Calculations on BaLi4Sb2 (R-3m) (+6.75% shear strain between [0001] and [11-20]) with HSE03 yield a lowest photon energy hν with α ≥ 10 μm⁻¹ of 1.886 eV, a 589 nm reflectivity of 36.31 %, an optical constant n at 589 nm of 3.739, an extinction coefficient at 589 nm of 1.013, an optical constant n at 193 nm of 0.951 and an extinction coefficient at 193 nm of 1.894.
Calculations on Ge3SeTe2 (I4/mmm) with GGA-PBEsol yield a C<sub>44</sub> of 27.72 GPa, a median ħω of optical transitions of 1.156 eV, an isotropic Poisson ratio (VRH) of 0.195, a speed of sound (longitudinal, polycrystalline) of 4.357 km/s, a shear sound speed (polycrystalline) of 2.682 km/s and a θ<sub>D</sub> from the mean sound velocity of 303.9 K.
With PET-OMat-S (machine-learned potential), we obtain for PbMg<sub>4</sub>P<sub>2</sub>As<sub>2</sub> (P4/mmm) an average volume per atom of 25.5 Å³/atom.
Calculations on fcc titanium with PET-MAD-S 1.6 (machine-learned potential) yield a B<sub>0</sub> of 86 GPa. Experimentally, Ti (P63/mmc) has a bulk modulus of 105.1 GPa (isothermal).
With r²SCAN, we obtain for PdPt<sub>2</sub>La<sub>3</sub>Mg<sub>3</sub> (P-62m) (-0.5% biaxial strain in the (0001) plane) an a-axis lattice constant of 7.665 angstrom, a c-axis length of 4.164 angstrom, a density of 7.731 g cm⁻³, a mean nearest-neighbour distance of 2.925 angstrom, a shortest Mg–X distance (X in the first shell) of 2.754 angstrom and a maximum first-shell Mg–neighbour separation r<sub>max</sub> of 3.483 angstrom.
Calculations on Mn3AuN (P-4m2) (+1.5% biaxial strain in the (110) plane) with r²SCAN yield an a-axis lattice constant of 4.082 angstrom, a c-axis length of 4.025 angstrom, a density of 9.307 g cm⁻³, a mean nearest-neighbour distance of 2.187 angstrom, a shortest Au–X distance (X in the first shell) of 2.827 angstrom and a maximum first-shell Au–neighbour separation r<sub>max</sub> of 2.924 angstrom.
Calculations on ZrAu3 (Pmmn) with vdW-DF2 yield a density of electronic states g(E) within roughly 0.2 eV on either side of the Fermi level of 0.635 states/eV per atom.
With SCAN+rVV10, we obtain for CsRbWO4 (I-4) (on the lattice of CsRbOsO4) (remark: doubtful) a hole conductivity effective mass (directional harmonic mean) of 5.266 m0.